{"formula": "WSTe on GaS", "xc": "r2SCAN+rVV10 with HSE06 band edges", "barrier height for electrons going from GaS to WSTe [eV]": 0.549}
{"formula": "1L-PdSe2/1L-ZrS2", "xc": "r2SCAN+rVV10 with HSE06 band edges", "barrier height for electrons going from ZrS2 to PdSe2 [eV]": 1.18}
{"formula": "1L-PtS2/1L-WTe2", "xc": "r2SCAN+rVV10 with HSE06 band edges", "barrier height for electrons going from WTe2 to PtS2 [eV]": -0.536}
{"formula": "1L-SnSe2/1L-TeO2", "xc": "r2SCAN+rVV10 with HSE06 band edges", "barrier height for electrons going from TeO2 to SnSe2 [eV]": -2.08}
{"formula": "1L-MoS2/1L-ZrS2", "xc": "r2SCAN+rVV10 with HSE06 band edges", "barrier height for electrons going from ZrS2 to MoS2 [eV]": 0.838}
{"formula": "Mo0.75W0.25Se2 on MoTe2", "xc": "r2SCAN+rVV10 with HSE06 band edges", "barrier height for electrons going from MoTe2 to Mo0.75W0.25Se2 [eV]": -0.0283}
{"formula": "1L-ZrSe2/1L-Mo0.25W0.75Te2", "xc": "r2SCAN+rVV10 with HSE06 band edges", "remark": "unreliable, as it has next to no gap", "barrier height for electrons going from Mo0.25W0.75Te2 to ZrSe2 [eV]": -1.16}
{"formula": "1L-MoS2/1L-PtTeS", "xc": "r2SCAN+rVV10 with HSE06 band edges", "barrier height for electrons going from PtTeS to MoS2 [eV]": 1.05}
{"formula": "1L-TiNBr/1L-WSeS", "xc": "r2SCAN+rVV10 with HSE06 band edges", "barrier height for electrons going from WSeS to TiNBr [eV]": -1.34}
{"formula": "PtSSe on MoTeSe", "xc": "r2SCAN+rVV10 with HSE06 band edges", "barrier height for electrons going from MoTeSe to PtSSe [eV]": 0.254}
{"formula": "1L-PdS2/1L-MoTe2", "xc": "r2SCAN+rVV10 with HSE06 band edges", "barrier height for electrons going from MoTe2 to PdS2 [eV]": -0.235}
{"formula": "1L-ZrS2/1L-PtSeTe", "xc": "r2SCAN+rVV10 with HSE06 band edges", "remark": "unreliable, as it has next to no gap", "barrier height for electrons going from PtSeTe to ZrS2 [eV]": -1.02}